Crystal	Space group	experimental value	Functional	Result
HgZn4Si5As10	C2	-	r²SCANh	optical permittivity ε_opt 10.81; frequency of the lowest Γ-point optical mode 44 cm^-1; highest phonon frequency at Γ with the non-analytical term correction 416 cm^-1
NaI	P6_3/mmc	NaI (phase not stated): electronic permittivity 2.93 (4 K)	r²SCAN	optical permittivity ε_opt 2.66; frequency of the lowest Γ-point optical mode 41 cm^-1; highest phonon frequency at Γ with the non-analytical term correction 176 cm^-1; average frequency of the IR-active modes 121 cm^-1
Sb4B2O9	P2_1	-	HSE06	optical permittivity ε_opt 2.58; frequency of the lowest Γ-point optical mode 7 cm^-1; highest phonon frequency at Γ with the non-analytical term correction 1498 cm^-1
NaAlSi6OC4N14	P1	-	PBE0	optical permittivity ε_opt 2.95; frequency of the lowest Γ-point optical mode 13 cm^-1; highest phonon frequency at Γ with the non-analytical term correction 2501 cm^-1
SrMgZn2O4	Pmn21	-	r²SCAN	optical permittivity ε_opt 3.60; frequency of the lowest Γ-point optical mode 81 cm^-1; highest phonon frequency at Γ with the non-analytical term correction 629 cm^-1; average frequency of the IR-active modes 299 cm^-1
HfSr2O4	Pbca	-	r²SCAN	optical permittivity ε_opt 3.76; frequency of the lowest Γ-point optical mode 47 cm^-1; highest phonon frequency at Γ with the non-analytical term correction 815 cm^-1; average frequency of the IR-active modes 128 cm^-1
ZrSrSeS2	Pnma	-	r²SCANh	optical permittivity ε_opt 7.88; frequency of the lowest Γ-point optical mode 30 cm^-1; highest phonon frequency at Γ with the non-analytical term correction 391 cm^-1
V3Ta3Ti2O16	P1	-	HSE06, on the structure from r²SCAN	optical permittivity ε_opt 5.30